DFT results

ωB97M-V//ωB97X-D3(BJ) gives the gas-phase ion-pair formation e⁻ + Ti(SiH3)(NMe2)3 → Ti(NMe2)3⁺ + SiH3⁻ + e⁻ (remark: not checked against measurements) a 0 K thermochemical threshold energy of 6.70 eV.